Calculated properties

1. Cu2At3 in Imm2: r2SCAN+rVV10 Drude plasma frequency 2.76 eV, v_F,rms 3.61 ×10⁵ m/s, figure of merit ρ_0λ 24.6 ×10⁻¹⁶ Ω m², minimum plasma energy ħω_p 2.71 eV, highest plasma frequency ω_p in any direction 2.83 eV, product of bulk resistivity and mean free path (ρ_0λ) along the optimal axis 23.4 ×10⁻¹⁶ Ω m²
2. Sr8Sb4OF2 in I4/mmm: r2SCAN+rVV10 ⟨q_Bader⟩(Sr) 1.45 e, ⟨q_Bader⟩(Sb) -2.05 e, ⟨q_Bader⟩(O) -1.54 e, ⟨q_Bader⟩(F) -0.91 e
3. SrY3Fe4O12 in Pm: r2SCAN+U spin polarisation P(E_F) -2 %
4. intermetallic V12FeGa3 in Pmmm: r²SCAN local magnetic moment on Fe -1.71 μB
5. Ga2Cr4CN in P-3m1: r²SCAN number of electrons in occupied 3d states per Cr atom 4.9, mean energy of the filled chromium 3d states measured from the Fermi level -2.62 eV, number of electrons in occupied 4s states per Ga atom 1.1, mean energy of the filled gallium 4s states measured from the Fermi level -6.80 eV, number of electrons in occupied 4p states per Ga atom 2.2, mean energy of the filled gallium 4p states measured from the Fermi level -3.75 eV
6. intermetallic CrFeNi2 in P4/mmm: r²SCAN cell volume per atom 11.4 Å³ per atom
7. Pt4Cu2Ga in P1: r²SCAN mean atoms-in-molecules (AIM) basin volume for Pt 16.8 Å^3, mean atoms-in-molecules (AIM) basin volume for Cu 10.7 Å^3, mean atoms-in-molecules (AIM) basin volume for Ga 10.6 Å^3
8. InRhF6 (indium rhodium fluoride) in R-3: r²SCAN energy offset between the first and second valence bands 0.00 eV
9. Sc3Co2Si4 in C2/m: r²SCAN stiffness coefficient c46 0.9 GPa
10. Y6PtS5 (yttrium platinum sulfide) in C2/m: r²SCAN mean atoms-in-molecules (AIM) basin volume for Y 15.1 Å^3, mean atoms-in-molecules (AIM) basin volume for Pt 34.4 Å^3, mean atoms-in-molecules (AIM) basin volume for S 27.4 Å^3
11. ErPaV2O8 (erbium protactinium vanadium oxide) in I-4: r²SCAN ab-plane effective electron mass 9.5 mₑ, m_e* along c 10 mₑ
12. FeSi2 (iron disilicide) in P4/mmm: r²SCAN (ρλ)_max (worst transport axis) 34.2 ×10⁻¹⁶ Ω m², degree of transport spin polarisation 6 %